Computed values

Mg6SSeTe4 (space group P3m1) was studied in hybrid DFT (HSE06), where its me* equals 0.25 m0.
InSeO3Cl (space group P21/m) was studied in DFT-PBEsol, where its me* equals 0.45 m0.